## gaseous IrClBr3, name: tribromochloroiridium
CCSD(T)//ωB97X-D3(BJ) results
remark: not checked against measurements; a ground state's spin is unsure
vertical ionisation energy (VIE): 9.10 eV
first adiabatic ionization energy: 8.84 eV
electron affinity (vertical): 3.55 eV
EA (adiabatic): 4.51 eV